Calculated properties

[r2SCAN] SnGa₃Pd₄Sr₂ (P4̄m2, no. 115): mean Bader basin volume (Sr) = 18.6 Å³, mean Bader basin volume (Pd) = 23.6 Å³, mean Bader basin volume (Ga) = 17.6 Å³, mean Bader basin volume (Sn) = 23.0 Å³
[r2SCAN] CaS (P63/mmc): mean Bader basin volume (Ca) = 13.4 Å³, mean Bader basin volume (S) = 33.4 Å³
[r2SCAN] Ga₃Ti₅ (I4/mcm, no. 140): mean Bader basin volume (Ti) = 12.6 Å³, mean Bader basin volume (Ga) = 22.2 Å³
[r2SCAN] Pt₈CoFe₂ (C2/m, no. 12): mean Bader basin volume (Fe) = 9.6 Å³, mean Bader basin volume (Co) = 10.0 Å³, mean Bader basin volume (Pt) = 16.4 Å³
[r2SCAN] MgIr2Si (Fm-3m): mean Bader basin volume (Mg) = 4.3 Å³, mean Bader basin volume (Ir) = 19.7 Å³, mean Bader basin volume (Si) = 9.7 Å³
[r2SCAN] Ti6MnGe2 (P-62m): mean Bader basin volume (Ti) = 12.2 Å³, mean Bader basin volume (Mn) = 22.2 Å³, mean Bader basin volume (Ge) = 24.1 Å³
[r2SCAN] CuGaGeS4 (I-4): mean Bader basin volume (Cu) = 13.9 Å³, mean Bader basin volume (Ga) = 12.4 Å³, mean Bader basin volume (Ge) = 13.1 Å³, mean Bader basin volume (S) = 25.4 Å³
[r2SCAN+U] CoF₂ (Pa3̄, no. 205): mean Bader basin volume (Co) = 9.2 Å³, mean Bader basin volume (F) = 11.5 Å³
[r2SCAN] aluminogermanate sodalite Al₃Li₄Ge₃O₁₂I: mean Bader basin volume (Li) = 3.5 Å³, mean Bader basin volume (Al) = 3.5 Å³, mean Bader basin volume (Ge) = 7.9 Å³, mean Bader basin volume (O) = 18.5 Å³, mean Bader basin volume (I) = 61.4 Å³
[r2SCAN] CuGa5 (P21/m): mean Bader basin volume (Cu) = 14.2 Å³, mean Bader basin volume (Ga) = 18.0 Å³
[r2SCAN] Mo₂Y₅C₇ (Cmmm, no. 65): mean Bader basin volume (Y) = 14.3 Å³, mean Bader basin volume (Mo) = 17.3 Å³, mean Bader basin volume (C) = 14.0 Å³
[r2SCAN] TlSr (Pm3̄m, no. 221): mean Bader basin volume (Sr) = 22.0 Å³, mean Bader basin volume (Tl) = 45.2 Å³
[r2SCAN] Ga₃OsSc₄ (P4/mmm, no. 123): mean Bader basin volume (Sc) = 11.4 Å³, mean Bader basin volume (Os) = 25.6 Å³, mean Bader basin volume (Ga) = 24.6 Å³
[r2SCAN] InZn₄Au₃Sr₂ (P4̄m2, no. 115): mean Bader basin volume (Sr) = 19.3 Å³, mean Bader basin volume (Au) = 28.6 Å³, mean Bader basin volume (Zn) = 17.1 Å³, mean Bader basin volume (In) = 23.7 Å³
[r2SCAN+rVV10] PaLi₂Rb₂Se₄ (C2/m, no. 12): mean Bader basin volume (Rb) = 28.8 Å³, mean Bader basin volume (Li) = 3.6 Å³, mean Bader basin volume (Pa) = 21.6 Å³, mean Bader basin volume (Se) = 40.4 Å³
[r2SCAN] AuTi₃CN (P3̄m1, no. 164): mean Bader basin volume (Ti) = 8.8 Å³, mean Bader basin volume (Au) = 23.5 Å³, mean Bader basin volume (C) = 12.7 Å³, mean Bader basin volume (N) = 11.5 Å³
[r2SCAN] ZrNp₃Na₄S₈ (R3̄m, no. 166): mean Bader basin volume (Na) = 9.3 Å³, mean Bader basin volume (Np) = 20.8 Å³, mean Bader basin volume (Zr) = 14.1 Å³, mean Bader basin volume (S) = 31.6 Å³
[r2SCAN] Ga₃Nb₄Sc₂C₃ (C2/c, no. 15): mean Bader basin volume (Sc) = 11.0 Å³, mean Bader basin volume (Nb) = 14.0 Å³, mean Bader basin volume (Ga) = 21.9 Å³, mean Bader basin volume (C) = 12.6 Å³
[r2SCAN] Zn₂Ag₉La₃ (Immm, no. 71): mean Bader basin volume (La) = 23.4 Å³, mean Bader basin volume (Ag) = 22.1 Å³, mean Bader basin volume (Zn) = 17.1 Å³
[r2SCAN] Mo₃P (I4̄2m, no. 121): mean Bader basin volume (Mo) = 14.4 Å³, mean Bader basin volume (P) = 14.6 Å³
[r2SCAN] Ir₃Rh₂ (I4/mmm, no. 139): mean Bader basin volume (Rh) = 13.1 Å³, mean Bader basin volume (Ir) = 14.6 Å³
[r2SCAN] In₂CdNa (Cmcm, no. 63): mean Bader basin volume (Na) = 10.4 Å³, mean Bader basin volume (Cd) = 28.1 Å³, mean Bader basin volume (In) = 32.0 Å³
[r2SCAN] Al₃Au₂La₂ (C2/m, no. 12): mean Bader basin volume (La) = 22.9 Å³, mean Bader basin volume (Au) = 30.5 Å³, mean Bader basin volume (Al) = 16.2 Å³
[r2SCAN] CuCaBaGe₂Si (Fmmm, no. 69): mean Bader basin volume (Ba) = 26.2 Å³, mean Bader basin volume (Ca) = 15.6 Å³, mean Bader basin volume (Cu) = 20.7 Å³, mean Bader basin volume (Ge) = 27.2 Å³, mean Bader basin volume (Si) = 25.8 Å³